DFT results

[r²SCAN-D4//ωB97X-D3(BJ)] gas-phase dissociation SiMe3(NMe2) → SiMe3 + NMe2 (remark: not checked against measurements): D_0 = 3.70 eV
[r²SCAN-D4//ωB97X-D3(BJ)] gas-phase dissociation SiMeI → SiI + CH3 (remark: not checked against measurements): D_0 = 2.77 eV
[CCSD(T)//ωB97X-D3(BJ)] gas-phase dissociation AlMe(OMe)2 → Al(OMe)2 + CH3 (remark: not checked against measurements): D_0 = 3.60 eV
[r²SCAN-D4//ωB97X-D3(BJ)] splitting of a free ReO2(OH) molecule into neutral ReO(OH) and O fragments (remark: not checked against measurements): D_0 = 7.20 eV
[B2GP-PLYP-D3(BJ)//ωB97X-D3(BJ)] gas-phase dissociation HNEt2 → CH3CH2NHCH2CH2 + H, parent molecule: diethylamine (remark: not checked against measurements): D_0 = 4.22 eV
[r²SCAN-D4//ωB97X-D3(BJ)] gas-phase dissociation Ge(OH)(OtBu) → Ge(OtBu) + OH (remark: not checked against measurements): D_0 = 4.42 eV
[B2GP-PLYP-D3(BJ)//ωB97X-D3(BJ)] loss of OH from SeO2(OH) to give SeO2 in the gas phase (remark: not checked against measurements): D_0 = 0.84 eV
[r²SCAN-D4//ωB97X-D3(BJ)] the gas-phase dissociation Mo(CO)3(CNMe) → Mo(CO)3 + CNMe, CNMe: methyl isocyanide (remark: not checked against measurements): D_0 = 1.90 eV
[B2GP-PLYP-D3(BJ)//ωB97X-D3(BJ)] gas-phase dissociation CH3CF2 → CH2=CF2 + H, parent molecule: 1,1-difluoroethyl radical (remark: not checked against measurements): D_0 = 1.69 eV
[B2GP-PLYP-D3(BJ)//ωB97X-D3(BJ)] gas-phase dissociation C6H5Cl → Ph + Cl, parent molecule: chlorobenzene (remark: not checked against measurements): D_0 = 4.13 eV
[CCSD(T)//ωB97X-D3(BJ)] loss of NH2 from SiH(NH2)3 to give SiH(NH2)2 in the gas phase (remark: not checked against measurements): D_0 = 4.75 eV
[B2GP-PLYP-D3(BJ)//ωB97X-D3(BJ)] splitting of a free HOCO molecule into neutral C(OH) and O fragments, parent molecule: hydroxyformyl radical (remark: not checked against measurements): D_0 = 6.56 eV
[ωB97M-V//ωB97X-D3(BJ)] gas-phase dissociation BH(NEtMe) → B(NEtMe) + H (remark: not checked against measurements): D_0 = 2.86 eV
[PBE0-D3(BJ)//ωB97X-D3(BJ)] splitting of a free BiOF molecule into neutral BiF and O fragments (remark: not checked against measurements): D_0 = 3.43 eV
[r²SCAN-D4//ωB97X-D3(BJ)] splitting of a free XeF4 molecule into neutral XeF3 and F fragments (remark: not checked against measurements): D_0 = 2.41 eV
[CCSD(T)//ωB97X-D3(BJ)] loss of OH from Ga(OH)2 to give Ga(OH) in the gas phase (remark: not checked against measurements): D_0 = 2.15 eV
[ωB97M-V//ωB97X-D3(BJ)] the gas-phase dissociation InCl2(NEt2) → InCl2 + NEt2 (remark: not checked against measurements): D_0 = 2.38 eV
[CCSD(T)//ωB97X-D3(BJ)] gas-phase dissociation CF3CH2 → CH2=CF2 + F, parent molecule: 2,2,2-trifluoroethyl radical (remark: not checked against measurements): D_0 = 2.61 eV
[PBE0-D3(BJ)//ωB97X-D3(BJ)] the gas-phase dissociation In(SiH3) → In + SiH3 (remark: not checked against measurements): D_0 = 2.03 eV
[r²SCAN-D4//ωB97X-D3(BJ)] gas-phase dissociation GaMeBr2 → GaMeBr + Br (remark: not checked against measurements): D_0 = 3.76 eV
[B2GP-PLYP-D3(BJ)//ωB97X-D3(BJ)] gas-phase dissociation MgH(NHMe) → Mg(NHMe) + H (remark: not checked against measurements): D_0 = 2.86 eV
[ωB97M-V//ωB97X-D3(BJ)] the gas-phase dissociation nOctSH → CH3CH2CH2CH2CH2CH2CH2CH2S + H, parent molecule: 1-octanethiol (remark: not checked against measurements): D_0 = 3.66 eV
[r²SCAN-D4//ωB97X-D3(BJ)] loss of OH from IrO(OH)2 to give IrO(OH) in the gas phase (remark: not checked against measurements): D_0 = 3.23 eV
[PBE0-D3(BJ)//ωB97X-D3(BJ)] gas-phase dissociation Si(vinyl)2 → Si(vinyl) + C2H3 (remark: not checked against measurements): D_0 = 3.50 eV
[ωB97M-V//ωB97X-D3(BJ)] the gas-phase dissociation RuCp(SiH3)(CO) → RuCp(SiH3) + CO (remark: not checked against measurements; far from the other functionals): D_0 = 2.65 eV
[r²SCAN-D4//ωB97X-D3(BJ)] splitting of a free SnOI molecule into neutral SnO and I fragments (remark: not checked against measurements): D_0 = 0.97 eV
[CCSD(T)//ωB97X-D3(BJ)] splitting of a free NHCl2 molecule into neutral NHCl and Cl fragments (remark: not checked against measurements): D_0 = 1.97 eV
[r²SCAN-D4//ωB97X-D3(BJ)] splitting of a free OsBr4 molecule into neutral OsBr3 and Br fragments (remark: not checked against measurements; a ground state's spin is unsure): D_0 = 2.75 eV
[r²SCAN-D4//ωB97X-D3(BJ)] the gas-phase dissociation RuO2 → RuO + O (remark: not checked against measurements): D_0 = 5.16 eV
[B2GP-PLYP-D3(BJ)//ωB97X-D3(BJ)] splitting of a free TaOF2 molecule into neutral TaF2 and O fragments (remark: not checked against measurements; a ground state's spin is unsure): D_0 = 8.15 eV
[r²SCAN-D4//ωB97X-D3(BJ)] the gas-phase dissociation Ge(SH)4 → Ge(SH)3 + SH (remark: not checked against measurements): D_0 = 2.92 eV
[B2GP-PLYP-D3(BJ)//ωB97X-D3(BJ)] splitting of a free CoCl2Br molecule into neutral CoClBr and Cl fragments (remark: not checked against measurements): D_0 = 1.72 eV